First-principles data

formula	system	theory	remark	adsorption energy before reaction (negative if bound) [eV]	reaction energy (from the separated reactants to the separated products) [eV]	reaction energy (from the separated reactants to the adsorbed products, before desorption) [eV]	desorption energy of the gaseous product [eV]
Si(111), with one H on each top Si atom	reaction Si-H* + ZrCl4 → Si-ZrCl3* + HCl (ligand exchange on a hydrogen-ended surface), 1.15 nm² cell	HSE06-D3(BJ)//r2SCAN+rVV10 with a CCSD(T) cluster correction	not checked against measurements	-0.52	1.21	1.08	0.12